First-principles data

With HSE06, we obtain for a pair made of a Ta-on-Hf substitution and an Al-on-Hf substitution in HfO₂ (Pca2₁, #29) (remark: some electrons of Al_Hf–Ta_Hf(-6) may be the host's own; Al_Hf–Ta_Hf(-6) may not be converged; some electrons of Al_Hf–Ta_Hf(-8) may be the host's own; Al_Hf–Ta_Hf(-8) may not be converged) a transition level (6-/8-) above Ev of 5.95 eV and a transition level (6-/8-) below Ec of 0.13 eV. Calculations on a H interstitial in MgCu₂SiTeSe₃ (Cm, #8) with HSE06 yield a transition level (+/-) above Ev of 0.64 eV and a transition level (+/-) below Ec of 1.14 eV. With r²SCAN with HSE06 band edges, we obtain for an Ag-site vacancy in GaInAg₂S₄ (I-4, #82) (Wyckoff position 2c at (0, 0.5, 0.25)) an acceptor level (0/-) above Ev of 0.10 eV and an acceptor level (0/-) below Ec of 1.73 eV. With r²SCAN+rVV10 with HSE06 band edges, we obtain for interstitial Li in alpha-SnO (P4/nmm) a donor level (+/0) above Ev of 0.26 eV and a donor level (+/0) below Ec of 0.01 eV.